Simulation summary

Sr4HfPbO8 (P2/m) was studied in hybrid DFT (HSE06), where its average distance from Hf to its 6 nearest neighbors equals 2.140 angstrom and its average distance from Pb to its 6 nearest neighbors equals 2.204 angstrom.
Within r2SCAN+D3(BJ), Hf2SnPtSe8 (P2/m) is found to have an average distance from Hf to its 6 nearest neighbors of 2.674 angstrom.